DFT results

| compound | space group | theory | remark | mean electron mass [electron masses] |
|---|---|---|---|---|
| Zn5S2Se2Te | R3m | AK13 | - | 0.26 |
| Cd5HgSe3Te3 | P3m1 | HSE06 | - | 0.08 |
| AlPSe4 | I-4 | PBEsol | - | 0.53 |
| Ga2AlP2As | I-4m2 | r2SCAN-L | - | 0.16 |
| caesium niobate | R3m | PBEsol | - | 1.64 |
| SnSi5Ge4 | Imm2 | HSE12 | doubtful | 0.25 |
| CsKZnSiTe4 | I222 | mBJ | - | 0.47 |
| KLiHgTe2 | I-4m2 | N12-SX | - | 0.14 |
| Tl2AlH5 | P4/mmm | PBEsol | - | 0.23 |
| Na2MoO2Se2 | C2/c | r2SCAN | doubtful | 1.50 |
| ZrHgS2 | R-3m | r2SCAN | - | 0.38 |
| HfPt2S5Se | P3m1 | HSE06+D3(BJ) | - | 0.44 |
| SrAcGaO4 | I4mm | PBEsol | - | 0.54 |
| Ca2Sn4SeS5 | Cmmm | rev-vdW-DF2 | - | 0.29 |
| Cs3RbPb4I12 | Pm | r2SCAN | - | 0.56 |
| Mg2HgI6 | C2/m | rVV10 | doubtful | 0.99 |